First-principles data

lithium antimonide (Pm-3m) was studied in PET-OMat-S (machine-learned potential), where its formation energy from the elements equals -0.5 eV/atom.